crystal; system; method; remark; O 1s XPS binding energy shift vs. the mean over O atoms in the defect-free film [eV]
low-density amorphous structure of InGaZnO4 at 5.53 grams per cubic centimetre; O atom (neighbours Ga at 1.96 Å (which has 4 O), In at 2.21 Å (5 O), In at 2.21 Å (5 O), In at 2.23 Å (6 O)), quenched structure 8, no defects; LAK ΔSCF on r²SCAN geometries; "not checked against measurements; a learned potential made the glass"; 0.41